| Compound | System | measured | Functional | Remark | Calculated widest gap near the Fermi level [eV] | Calculated gap between filled and empty levels [eV] | Net spin moment of the cell [μB] | Largest spin moment on one atom [μB] |
|---|---|---|---|---|---|---|---|---|
| GaP | Hf-for-Ga substitution, 1 in 16 | undoped GaP (F-43m): band gap 2.26 eV (approximate) | DFT-HSE06 | doubtful: the moment doesn't fit the electron count, so bands are partly filled on this k-mesh | 1.791 | 0.000 | 0.501 | 0.224 |